Task: estimate the HSEsol+SOC result for a neutral Ir-site vacancy in Al2CuIr (Cmme) (32-atom cell).
Answer: average DOS within approximately ±0.4 eV of the Fermi level 0.158 states/eV per atom